| crystal | symmetry | system | functional | remark | result |
|---|---|---|---|---|---|
| monoclinic In<sub>3</sub>Al<sub>2</sub>As<sub>2</sub>Sb<sub>3</sub> | Cm | Sb<sub>In</sub><sup>0</sup> (next to 1 As and 3 Sb), calculated in a cell of 30 atoms | RPBE | - | calculated gap between filled and empty levels 0.000 eV |
| orthorhombic Ga<sub>2</sub>AlNAs<sub>2</sub> | Imm2 | Bi<sub>As</sub> (next to 4 Ga), site fraction 1/10 | r²SCAN | - | calculated gap between filled and empty levels 0.042 eV |
| SnGe3Se2Te2 | Pm | neutral Sn-on-Te antisite (6-fold site), 32-atom cell | GGA-PBEsol | - | calculated gap between filled and empty levels 0.000 eV |
| YScAlN3 | P3m1 | C substituting for N (next to 3 Al and 3 Sc), 1 in 12 | GGA-PBE | - | calculated gap between filled and empty levels 0.000 eV |
| trigonal GeBi<sub>2</sub>Sb<sub>2</sub>Te<sub>7</sub> | P-3m1 | Te<sub>Sb</sub><sup>0</sup>, calculated in a cell of 36 atoms | rev-vdW-DF2 | - | calculated gap between filled and empty levels 0.000 eV |
| TiSn3S7Se | Cm | Bi substituting for Sn (next to 6 S), 1 in 6 | LDA | - | calculated gap between filled and empty levels 0.000 eV |
| monoclinic In<sub>2</sub>Ga<sub>3</sub>AlSbAs<sub>5</sub> | Cm | Ge<sub>In</sub> (next to 2 As and 2 Sb), site fraction 1/6 | PBE+D3(BJ) | - | calculated gap between filled and empty levels 0.000 eV |
| monoclinic ordered HfSe<sub>1.75</sub>Te<sub>0.25</sub> | Pm | Br<sub>Se</sub> (site 4 of 7), site fraction 1/14 | LDA | - | calculated gap between filled and empty levels 0.000 eV |
| Sn3Ge4Si5 | P3m1 | As substituting for Ge (site 4 of 4), 1 in 12 | GGA-PBEsol | - | calculated gap between filled and empty levels 0.000 eV |
| rhombohedral ordered Ge<sub>1.5</sub>Si<sub>1.5</sub>N<sub>4</sub> | R-3m | V<sub>N</sub><sup>0</sup> (next to 3 Ge and 1 Si), calculated in a cell of 28 atoms | LDA | - | calculated gap between filled and empty levels 0.000 eV |
| rhombohedral MgAu<sub>2</sub>TiGe<sub>2</sub> (magnesium gold titanium germanide) | R3m | Si<sub>Ge</sub> (10-fold site), site fraction 1/8 | LDA | - | calculated gap between filled and empty levels 0.164 eV |
| tetragonal ordered Cd<sub>0.4</sub>Zn<sub>0.6</sub>O | I-4m2 | In<sub>Zn</sub> (site 2 of 2), with 6.67% indium | GGA-PBEsol | - | calculated gap between filled and empty levels 0.000 eV |
| monoclinic ZnAl<sub>6</sub>SiN<sub>8</sub> | Pm | V<sub>N</sub><sup>0</sup> (site 5 of 6), calculated in a cell of 32 atoms | r2SCAN0 | - | calculated gap between filled and empty levels 2.396 eV; net spin moment of the cell 1 μB; largest spin moment on one atom 0.086 μB |
| trigonal Cd<sub>2</sub>SnS<sub>3</sub> (cadmium tin sulfide) | P-3m1 | Ar<sub>i</sub><sup>0</sup>, calculated in a cell of 24 atoms | GGA-PBEsol | - | calculated gap between filled and empty levels 0.000 eV |
| orthorhombic ordered Sn<sub>0.375</sub>Si<sub>0.625</sub> | Amm2 | In<sub>Sn</sub> (site 2 of 3), site fraction 1/12 | r²SCAN | - | calculated gap between filled and empty levels 0.000 eV |
| monoclinic ordered Ge<sub>0.75</sub>Si<sub>0.25</sub> | C2/m | at a (11-20) biaxial strain of +1% | LDA | - | calculated gap between filled and empty levels 0.000 eV |
| hexagonal ordered W<sub>0.5</sub>Mo<sub>0.5</sub>S<sub>2</sub> | P-6m2 | Mo<sub>i</sub><sup>0</sup>, -3% biaxial strain in the (0001) plane, 24-atom supercell | PBE0 | - | calculated gap between filled and empty levels 0.000 eV |
| In3GaSe4 | P3m1 | Ge substituting for In (site 2 of 3), 8.33% Ge | GGA-PBEsol | doubtful: the moment doesn't fit the electron count, so bands are partly filled on this k-mesh | calculated gap between filled and empty levels 0.000 eV |
| Ca3GeO | Imma | - | GGA-PBE | - | calculated gap between filled and empty levels 0.090 eV |
| trigonal ordered HgSe<sub>0.5</sub>Te<sub>0.5</sub> | P3m1 | Se<sub>Hg</sub><sup>0</sup> (next to 1 Se and 3 Te), calculated in a cell of 36 atoms | GGA-PBEsol | - | calculated gap between filled and empty levels 0.000 eV |
| tetragonal InGaAl₂N₄ | P4̄2m | N_Al⁰ defect, 32-atom cell | PBE0@PBE | doubtful | calculated gap between filled and empty levels 2.171 eV |
| rhombohedral ordered PbS<sub>0.75</sub>Se<sub>0.25</sub> | R-3m | V<sub>Se</sub><sup>0</sup>, calculated in a cell of 32 atoms | LDA | - | calculated gap between filled and empty levels 0.000 eV |
| trigonal Ga<sub>3</sub>P<sub>2</sub>Sb | P3m1 | - | GGA-PBE | doubtful | calculated gap between filled and empty levels 0.015 eV |
| SnSiO4 | Cmmm | N substituting for O (next to 1 Si), under +0.8% of biaxial strain in the (001) plane ({001} on the underlying tetragonal axes), 1 in 16 | PBE0@PBE | - | calculated gap between filled and empty levels 3.102 eV; net spin moment of the cell 1 μB; largest spin moment on one atom 0.270 μB |
| InGa5PAs5 | P3m1 | - | GGA-PBEsol | - | calculated gap between filled and empty levels 0.052 eV |
| monoclinic RbSO₂F | P2₁/m | H_O, 12.5% H | HSE | - | calculated gap between filled and empty levels 2.702 eV; net spin moment of the cell 1 μB; largest spin moment on one atom 0.217 μB |
| cubic SrSi<sub>2</sub> (strontium silicide) | P4<sub>1</sub>32 | Ge<sub>Si</sub>, with 12.5% germanium | GGA-PBEsol | - | calculated gap between filled and empty levels 0.000 eV |
| orthorhombic ordered Si<sub>0.5</sub>Ge<sub>0.5</sub> | Imm2 | -1% (001) epitaxial strain, {100} in tetragonal indexing | optB86b-vdW | - | calculated gap between filled and empty levels 0.000 eV |
| nevskite (BiSe) | P-3m1 | C<sub>i</sub><sup>0</sup>, calculated in a cell of 36 atoms | HSE | doubtful: the step to a band edge, which was taken from another method's bands, may not hold here | calculated gap between filled and empty levels 0.000 eV |
| monoclinic WO<sub>3</sub> | P2<sub>1</sub>/c | V<sub>O</sub><sup>0</sup> (site 2 of 6), calculated in a cell of 32 atoms | HSE | - | calculated gap between filled and empty levels 0.000 eV |
| tetragonal Th-Ga compound ThGa<sub>2</sub> | I4<sub>1</sub>/amd | In<sub>Ga</sub>, doped at 1 in 20, biaxially strained by +1.6% in the (001) plane | r2SCANh+D4 | - | calculated gap between filled and empty levels 0.000 eV |
| 1T-SnS<sub>2</sub> | - | In<sub>Sn</sub>, site fraction 1/9 | PBE+D3(BJ) | - | calculated gap between filled and empty levels 0.000 eV |